Crystal  Symmetry  System  Functional  Remark  Result  lab value
tetragonal ordered HfGe<sub>0.5</sub>Si<sub>0.5</sub>O<sub>4</sub>  I-4  -  revPBE  -  computed widest band gap in the vicinity of the Fermi level 4.464 eV; computed HOMO-LUMO gap 4.464 eV  -
cubic ordered Ga<sub>0.75</sub>Al<sub>0.25</sub>N  P-43m  neutral Ga antisite on the Al site, relative to the pure elements, supercell of 32 atoms  DFT-PBEsol  -  E<sub>f</sub> 1.75 eV  -
NaLi3S6  Cm  -  DFT-PBEsol  -  effective mass of electrons 0.38 m_0  -
rock-salt HfC  Fm-3m  W substituting for Hf, 1 in 16  TPSS  doubtful: it includes the strain energy of another functional's geometry  substitutional energy 1.97 eV  -
trigonal Al<sub>3</sub>PAs<sub>2</sub>  P3m1  (11-20) surface, 8.0 Å thin film  DFT-HSE06  -  computed band-gap energy 1.91 eV  -
tetragonal ordered Nb<sub>0.5</sub>Ta<sub>0.5</sub>C  P4/mmm  -  DFT-PBE  -  electronic density of states near the Fermi level (within about 0.4 eV) 0.348 states/eV per atom  -
monoclinic ordered Na<sub>0.5</sub>Li<sub>0.5</sub>NbBr<sub>6</sub>  Pc  freestanding sheet, 1 layer thick  PBE+D3(BJ)  -  electron affinity 5.20 eV  -
Zr2GeSi3N8  Pm  -  DFT-PBE  doubtful  effective mass of electrons 0.89 m_0  -
gamma-GaSe  R3m  sheet, 1 layer  DFT-r2SCAN  doubtful: it includes the strain energy of another functional's geometry  E<sub>f</sub> -0.69 eV atom⁻¹  -
YGa3O6  R3  -  PBE0  -  computed band-gap energy 5.42 eV  -
orthorhombic ordered Mg<sub>0.5</sub>Zn<sub>0.5</sub>O  Cmmm  -  PBE+D3(BJ)  doubtful: it includes the strain energy of another functional's geometry  E<sub>f</sub> -2.06 eV atom⁻¹  -
tetragonal hafnium(IV) oxide  -  -  MACE-MPA-0+D3(BJ) (machine-learned potential)  -  E<sub>f</sub> -3.77 eV atom⁻¹  HfO2 (monoclinic, P21/c): formation enthalpy = -1113 kJ/mol (298 K)
orthorhombic Rb<sub>2</sub>Se<sub>3</sub>  Cmc2<sub>1</sub>  (110) surface, 18.7 Å thin film  DFT-PBEsol  -  valence band maximum below the vacuum level 3.95 eV  -
zinc blende boron monophosphide  F-43m  (110) surface, 9.6 Å thin film  PBEsol+D3(BJ)  -  electron affinity 5.19 eV  -
orthorhombic ordered Al<sub>0.75</sub>In<sub>0.25</sub>P<sub>0.25</sub>As<sub>0.75</sub>  Amm2  neutral vacant As site (next to 3 Al and 1 In), relative to the pure elements, supercell of 32 atoms  DFT-PBE  doubtful: it includes the strain energy of another functional's geometry  E<sub>f</sub> 3.09 eV  -
hexagonal ordered Si<sub>0.5</sub>Ge<sub>0.5</sub>  P-6m2  In replacing Si (next to 4 Ge), with 25% indium  DFT-PBEsol  -  a 3.940 Å; cell length c 13.57 Å; mean dopant-site bond length (CN = 4) 2.631 Å; relative variation of the volume per atom 6.497 %  -